{"formula": "orthorhombic W2TiVSe8", "sg": "Cmm2", "xc": "r2SCAN", "computed band gap Eg [eV]": 0.00}
{"formula": "orthorhombic ordered Hf0.75Zr0.25Se2", "sg": "Amm2", "xc": "PBEsol", "remark": "doubtful: the gap is so narrow that the bands may be crossed or inverted", "computed band gap Eg [eV]": 0.09}
{"formula": "monoclinic Ti3IrSi4", "sg": "Pm", "case": "uniaxially strained by -0.75% along [100]", "xc": "PBE", "computed band gap Eg [eV]": 0.00}
{"formula": "Cd3STe2", "sg": "Cm", "xc": "HSE06@PBE", "computed band gap Eg [eV]": 0.96}
{"formula": "monoclinic Si2GeO6", "sg": "C2", "case": "-1.5% (001) biaxial strain", "xc": "HSE06@PBE", "computed band gap Eg [eV]": 6.53}
{"formula": "tetragonal NiCu5", "sg": "P4/mmm", "xc": "r2SCAN", "computed band gap Eg [eV]": 0.00}
{"formula": "monoclinic LaY2LuO6", "sg": "Cm", "xc": "HSE06@PBE", "computed band gap Eg [eV]": 5.44}
{"formula": "ice VIII (H2O)", "case": "+1% (001) biaxial strain", "xc": "PBE+D3(BJ)", "computed band gap Eg [eV]": 5.31, "measured": "unstrained H2O (ice, P63/mmc): optical gap 7.4 eV (ultraviolet absorption edge)"}